titanium mononitride (space group Fm-3m), La diffusing by the vacancy mechanism, substitutional on the Ti site, paired with a Ti vacancy, chemical potentials limited by the elemental phases or spontaneous vacancy formation, competing compounds neglected | PBEsol on r2SCAN geometries (remark: the same calculation in r2SCAN missed its lab check; diffusion in real samples may be far faster) | activation energy of diffusion with equilibrium vacancies (Ti-rich) 5.90 eV | activation energy of diffusion with equilibrium vacancies (N-rich) 3.37 eV
Nb2N (space group P-31m), Ca migration by the vacancy mechanism, on Nb's site, paired with a vacancy of Nb, rich limits set by the pure elements or spontaneous vacancies, ignoring other compounds | optB86b-vdW on r2SCAN geometries (remark: the same calculation in r2SCAN missed its lab check; diffusion in real samples may be far faster) | activation energy of diffusion with equilibrium vacancies (Nb-rich) 6.24 eV | activation energy of diffusion with equilibrium vacancies (N-rich) 4.66 eV
VN (space group P-6m2), Os migration by the vacancy mechanism, on V's site, paired with a vacancy of V, rich limits set by the pure elements or spontaneous vacancies, ignoring other compounds | PBEsol on r2SCAN geometries (remark: the same calculation in r2SCAN missed its lab check; diffusion in real samples may be far faster) | activation energy of diffusion with equilibrium vacancies (V-rich) 7.34 eV | activation energy of diffusion with equilibrium vacancies (N-rich) 4.58 eV
IrO2 (space group P42/mnm), Sn migration by the vacancy mechanism, on Ir's site, paired with a vacancy of Ir, rich limits set by the pure elements or spontaneous vacancies, ignoring other compounds | RPBE on r2SCAN geometries (remark: the same calculation in r2SCAN missed its lab check; a structure wasn't relaxed in its final electronic state; diffusion in real samples may be far faster) | activation energy of diffusion with equilibrium vacancies (Ir-rich) 6.28 eV | activation energy of diffusion with equilibrium vacancies (O-rich) 4.46 eV
dinickel silicide (space group Pnma), Pd diffusing by the vacancy mechanism, substitutional on the Ni site, paired with a Ni vacancy, b < a < c setting, chemical potentials limited by the elemental phases or spontaneous vacancy formation, competing compounds neglected | optB86b-vdW on r2SCAN geometries (remark: the same calculation in r2SCAN missed its lab check; diffusion in real samples may be far faster) | activation energy of diffusion with equilibrium vacancies (Ni-rich) 2.38 eV | activation energy of diffusion with equilibrium vacancies (Si-rich) 1.58 eV
gold (space group Fm-3m), Fe diffusing by the vacancy mechanism, replacing gold, with a gold-site vacancy as its partner | PBEsol on r2SCAN geometries (remark: the same calculation in r2SCAN missed its lab check on differences between solutes) | activation energy of diffusion with equilibrium vacancies 1.60 eV | activation energy of diffusion at a fixed vacancy concentration 0.95 eV
platinum dialuminide (space group Fm-3m), Sb diffusing by the vacancy mechanism, substitutional on the Al site, paired with an Al vacancy, chemical potentials limited by the elemental phases or spontaneous vacancy formation, competing compounds neglected | optB86b-vdW on r2SCAN geometries (remark: the same calculation in r2SCAN missed its lab check; diffusion in real samples may be far faster) | activation energy of diffusion with equilibrium vacancies (Pt-rich) 1.86 eV | activation energy of diffusion with equilibrium vacancies (Al-rich) 3.18 eV
RuSi (space group Pm-3m), Ti migration by the vacancy mechanism, on Si's site, paired with a vacancy of Si, rich limits set by the pure elements or spontaneous vacancies, ignoring other compounds | PBEsol on r2SCAN geometries (remark: the same calculation in r2SCAN missed its lab check; diffusion in real samples may be far faster) | activation energy of diffusion with equilibrium vacancies (Ru-rich) 3.76 eV | activation energy of diffusion with equilibrium vacancies (Si-rich) 4.68 eV
tungsten (space group Pm-3n), Os diffusing by the vacancy mechanism, replacing tungsten, with a tungsten-site vacancy as its partner | PBEsol on r2SCAN geometries (remark: the same calculation in r2SCAN missed its lab check on differences between solutes) | activation energy of diffusion with equilibrium vacancies 7.03 eV | activation energy of diffusion at a fixed vacancy concentration 3.27 eV
RuTi (space group Pm-3m), In diffusing by the vacancy mechanism, substitutional on the Ru site, paired with a Ru vacancy, chemical potentials limited by the elemental phases or spontaneous vacancy formation, competing compounds neglected | PBEsol on r2SCAN geometries (remark: the same calculation in r2SCAN missed its lab check; a structure wasn't relaxed in its final electronic state; an upper bound; diffusion in real samples may be far faster) | activation energy of diffusion with equilibrium vacancies (Ru-rich) 6.72 eV | activation energy of diffusion with equilibrium vacancies (Ti-rich) 5.21 eV
molybdenum phosphide (space group P-6m2), Pt diffusing by the vacancy mechanism, substitutional on the P site, paired with a P vacancy, chemical potentials limited by the elemental phases or spontaneous vacancy formation, competing compounds neglected | r2SCAN (remark: this method missed its lab check; diffusion in real samples may be far faster) | activation energy of diffusion with equilibrium vacancies (Mo-rich) 3.35 eV | activation energy of diffusion with equilibrium vacancies (P-rich) 4.76 eV
tungsten semicarbide (space group P-31m), Cd diffusing by the vacancy mechanism, substitutional on the W site, paired with a W vacancy, chemical potentials limited by the elemental phases or spontaneous vacancy formation, competing compounds neglected | PBEsol on r2SCAN geometries (remark: the same calculation in r2SCAN missed its lab check; diffusion in real samples may be far faster) | activation energy of diffusion with equilibrium vacancies (W-rich) 4.90 eV | activation energy of diffusion with equilibrium vacancies (C-rich) 4.80 eV
ruthenium aluminide (space group Pm-3m), Os diffusing by the vacancy mechanism, substitutional on the Ru site, paired with a Ru vacancy, chemical potentials limited by the elemental phases or spontaneous vacancy formation, competing compounds neglected | optB86b-vdW on r2SCAN geometries (remark: the same calculation in r2SCAN missed its lab check; diffusion in real samples may be far faster) | activation energy of diffusion with equilibrium vacancies (Ru-rich) 4.16 eV | activation energy of diffusion with equilibrium vacancies (Al-rich) 2.91 eV
Al (space group Fm-3m), Ag migration by the vacancy mechanism, on Al's site, paired with a vacancy of Al | RPBE on r2SCAN geometries (remark: the same calculation in r2SCAN missed its lab check on differences between solutes) | activation energy of diffusion with equilibrium vacancies 1.10 eV | activation energy of diffusion at a fixed vacancy concentration 0.56 eV
titanium silicocarbide (space group P63/mmc), Zn diffusing by the vacancy mechanism, replacing silicon, with a silicon-site vacancy as its partner | PBEsol on r2SCAN geometries (remark: the same calculation in r2SCAN missed its lab check; diffusion in real samples may be far faster) | activation energy of diffusion with equilibrium vacancies (against bulk Si) 3.34 eV
rhodium aluminide (space group Pm-3m), vanadium diffusing by the vacancy mechanism, substitutional on the Al site, paired with an Al vacancy, chemical potentials limited by the elemental phases or spontaneous vacancy formation, competing compounds neglected | RPBE on r2SCAN geometries (remark: the same calculation in r2SCAN missed its lab check; diffusion in real samples may be far faster) | activation energy of diffusion with equilibrium vacancies (Rh-rich) 2.54 eV | activation energy of diffusion with equilibrium vacancies (Al-rich) 4.13 eV